First-principles data

Compound & Space group & Case & Functional & Result \\
\hline
Cs2ErInBr6 & C2/c & - & r2SCAN+rVV10 & average volume per atom 36.9 Å³ per atom \\
Sc$_{2}$MoO$_{5}$ & P6$_{3}$/mmc & - & r2SCAN meta-GGA & ρ 4.78 g/cc; ΔE vs. competing phases 222 meV/atom; cohesive energy 6.47 eV atom⁻¹; density of states at the Fermi energy 0.21 per eV per atom \\
Ta3V6MnSi2 & P3m1 & - & r2SCAN meta-GGA & bulk modulus B$_{0}$ 182 GPa \\
Fe$_{5}$Co$_{4}$Ge & R$\bar{3}$m & double counting: fixed, bands: pbesol, kelvin: 600 & PBEsol+DMFT at 600 K with a fixed double counting, paramagnetic & E$_{g}$ (DMFT, paramagnetic) 0.0 eV; max. long-lived local moment m$_{z}$ (DMFT, PM phase) 2.47 μ_B; highest DMFT-calculated instantaneous local moment along the quantization axis 2.70 μ_B \\
GeV2S7 & P1 & - & r2SCAN+rVV10 & average volume per atom 21.9 Å³ per atom \\
Mn$_{6}$Fe$_{17}$O$_{32}$ & P2/m & - & r2SCAN+U & maximum local magnetic moment 4.14 μ_B; saturation magnetisation μ_0M_s 0.96 T; magnetic energy difference ΔE = E$_{other}$ − E$_{FM}$ (lowest-energy other order) -169 meV per magnetic atom \\
GaNbMoO7 & Pna21 & - & r2SCAN+rVV10 & average volume per atom 11.3 Å³ per atom \\
V$_{6}$InSb (211) & Pm$\bar{3}$ & - & r2SCAN meta-GGA & E$_{vac}$ − E$_{F}$ 3.96 eV \\
Sr3Fe2CoZn3As6 & Pmmn & - & r2SCAN meta-GGA & magnetic moment 0.00 μB per atom \\
Ti$_{2}$MoCrB$_{8}$ & R3m & - & HSE06 hybrid DFT & calculated band-gap energy 0.00 eV \\
Cs3NaGa4Te6 & C2/m & - & r2SCANh & calculated band-gap energy 1.78 eV \\
VCrCo$_{2}$Si$_{2}$ (20$\bar{1}$) & P2$_{1}$/m & - & r2SCAN meta-GGA & surface energy 2.52 J/m² \\
PtGa2SiS6 & P-4 & - & r2SCAN+rVV10 & ρ 4.33 g/cc; ΔE vs. competing phases 57 meV/atom; cohesive energy 4.23 eV atom⁻¹ \\
AgCu$_{2}$PO$_{4}$ & P$\bar{1}$ & - & r2SCAN+rVV10 & maximum local magnetic moment 0.71 μ_B; saturation magnetisation μ_0M_s 0.00 T; abs(P(E$_{F}$)) 0.00 %; magnetic energy difference ΔE = E$_{other}$ − E$_{FM}$ (lowest-energy other order) -6 meV per magnetic atom \\
WNi3Cu2 & P-3m1 & - & r2SCAN meta-GGA & magnetic moment 0.00 μB per atom \\
NbMo2Mn2C & P41212 & - & r2SCAN meta-GGA & maximum local magnetic moment 3.50 μ_B; saturation magnetisation μ_0M_s 0.00 T; abs(P(E$_{F}$)) 0.00 %; magnetic energy difference ΔE = E$_{other}$ − E$_{FM}$ (lowest-energy other order) -153 meV per magnetic atom \\
MnZrSe$_{3}$ & R3c & - & r2SCAN+rVV10 & average volume per atom 23.4 Å³ per atom \\
Mn3N & P-4m2 & - & r2SCAN meta-GGA & average volume per atom 15.2 Å³ per atom \\
V$_{4}$SiO$_{6}$ & Pnma & - & r2SCAN+U & average volume per atom 9.8 Å³ per atom \\
Na$_{2}$FeI$_{4}$ & Amm2 & - & r2SCAN+U+rVV10 & net magnetic moment per magnetic atom with unconstrained spin directions 0.00 μ_B \\
LiBe$_{4}$H$_{5}$(BH$_{4}$)$_{4}$ (112) & I4 & - & r2SCAN meta-GGA & surface energy 0.04 J/m² \\
Ba$_{2}$OSe & Pmmn & light: 405, lifetime: 1, gap: HSE06, bands: semilocal & HSE06, with r2SCAN's spin-orbit correction & calculated absorber band gap in the cell 2.85 eV \\
cubic antiperovskite Mg$_{3}$PN & - & - & HSE06 hybrid DFT & calculated min. direct gap 2.50 eV \\
TiCo2Zn & Fm-3m & - & r2SCAN meta-GGA & average volume per atom 12.2 Å³ per atom \\
Ba$_{3}$NiPd$_{5}$ & P$\bar{3}$m1 & - & r2SCAN meta-GGA & average volume per atom 20.9 Å³ per atom \\
ZrFeSb & F$\bar{4}$3m & - & r2SCAN meta-GGA & maximum local magnetic moment 1.66 μ_B; saturation magnetisation μ_0M_s 0.20 T; abs(P(E$_{F}$)) 99 %; magnetic energy difference ΔE = E$_{other}$ − E$_{FM}$ (lowest-energy other order) 12 meV per magnetic atom \\
Ni$_{2}$GeTe$_{5}$ & Pm & - & r2SCAN+rVV10 & magnetic moment 0.00 μB per atom \\
Mg$_{3}$Be$_{13}$N$_{11}$ & P6$_{3}$/mmc & - & DFT (PBEsol) & bulk modulus B$_{0}$ 200 GPa \\
TiCo$_{2}$Pt & P4/mmm & - & r2SCAN meta-GGA & average volume per atom 12.9 Å³ per atom \\
AlSi$_{3}$ & Imma & - & r2SCAN meta-GGA & ρ 2.40 g/cc; ΔE vs. competing phases 59 meV/atom; cohesive energy 4.34 eV atom⁻¹; density of states at the Fermi energy 0.13 per eV per atom \\
Ba3NiTe4 & P21/c & - & r2SCAN meta-GGA & average volume per atom 38.4 Å³ per atom \\
Nb4V3Mn11 & P4/mmm & (001) surface & DFT (PBEsol) & surface energy 2.57 J/m² \\